## FrHgLiSe2 [I-4m2, no. 119]
PBEsol results
m_e*: 0.10 mₑ

## CoMn2NbO6 [P1, no. 1]
r²SCAN+rVV10 results
remark: doubtful
m_e*: 2.56 mₑ

## In2SSe [P-6m2, no. 187], biaxially strained by -1% in the (0001) plane
r²SCAN+D4 results
m_e*: 0.17 mₑ

## Ag2MgS3SeZr [Pm, no. 6]
TASK results
m_e*: 0.64 mₑ

## K4Au2PBi [Amm2], -2% uniaxial strain along [100]
r2SCAN results
m_e*: 0.35 mₑ

## AgClSrTe [P4/nmm, no. 129]
LMBJ results
m_e*: 0.31 mₑ

## O3Se [Cmcm, no. 63], at 2 GPa
OFR2 results
m_e*: 0.61 mₑ

## InS3Sb [P3m1, no. 156], fixed InSbSe3 cell
rVV10 results
m_e*: 0.32 mₑ

## C12H12Cl4N2Pt [P-1, no. 2]
vdW-DF3-opt2 results
m_e*: 0.92 mₑ

## GeSiO4 [Fdd2], +3% uniaxial strain along [001], other dimensions held
GLLB-SC results
m_e*: 0.54 mₑ

## brownmillerite Al2Ca2O5, at 8 GPa
HSE06 results
m_e*: 0.49 mₑ

## Mg3S4Se2Zn3 [P3m1, no. 156], +2% strain along [1-100], no Poisson relaxation
PBEsol results
m_e*: 0.18 mₑ